DFT results

MgTiF6 (Fm-3m) | PET-MAD-S 1.6 (machine-learned potential) | bulk modulus 81 GPa
Ca2S2Te2Th (Cmmm) | DFT-PBEsol | bulk modulus 39 GPa
AlZn7 (P-6m2) | DFT-PBEsol | bulk modulus 82 GPa
Cd2Mg2STe3 (Cm) | DFT-PBEsol | bulk modulus 42 GPa
Al2Se4Te (I4/m) | DFT-PBEsol | bulk modulus 24 GPa
MoP4TaZr2 (Pmm2) | PET-OMat-S (machine-learned potential) | bulk modulus 153 GPa
CdHgNiRh (F-43m) | DFT-PBEsol | bulk modulus 157 GPa
zinc-blende ZnSe (F-43m) | AFQMC | bulk modulus 66 GPa; vs experimental value: bulk modulus = 59.5 GPa
AgGa4InSe4Te4 (P-42m) | SevenNet-0 (machine-learned potential) | bulk modulus 28 GPa
chalcopyrite As2CdSi | DFT-PBEsol | bulk modulus 67 GPa
AuPtRhSc (Pmmm) | DFT-PBEsol | bulk modulus 198 GPa
CLaN2O2Y (P3m1) | DFT-PBEsol | bulk modulus 116 GPa
AgAu3Li4Se4 (C2/m) | DFT-r2SCAN (remark: doubtful: it relaxed to a cell whose proportions differ from the given one's by over 8%) | bulk modulus 34 GPa
AlSe3TeTlZn (P1) | PET-OMAD-S (machine-learned potential) | bulk modulus 34 GPa
Ca2LiPd2 (Immm) | MACE-MPA-0 (machine-learned potential) | bulk modulus 48 GPa
BaGaInPd (R3m) | PET-MAD-S 1.6 (machine-learned potential) | bulk modulus 53 GPa